First-principles data

We ran HSE on interstitial H close to the interface of Al2O3 on the In-terminated (001) surface of InP (1.7 Å into the InP from interface 2, the lower cation-terminated (001) face of InP against Al2O3, bonded to 1 P at charge +1, bonded to 1 P at charge -1) (remark: one site in one model; this method missed its lab check) and found that its 115In isotropic hyperfine interaction at the main spin-bearing atom, charge state 0 is 6912.2 MHz.